formula  symmetry  method  result
monoclinic Sc2RaF8  C2/m, No. 12  HSE06 hybrid DFT  computed electronic band gap 7.93 eV
orthorhombic UCe2Se5  Pnma, No. 62  r²SCAN+rVV10  energy above hull (E_hull) 0.0 meV atom⁻¹; cohesive energy 5.53 eV atom⁻¹; crystallographic density D_x 7.33 g/cm3